Simulation summary

Formula	Space group	System	Method	PBEsol+U+V max. site moment [μ_B]
V2Mo3O12	C2/c	element: V	PBEsol+U+V (U and V by linear response)	1.50